1. cubic TiLaO3 (Pm-3m): SCAN density of states within about 0.2 eV of the Fermi level 0.412 states/eV per atom
2. ordered Ge1.5Si1.5N4 (R3): PET-MAD-S 1.6+D3(BJ) (machine-learned potential) bulk modulus 247 GPa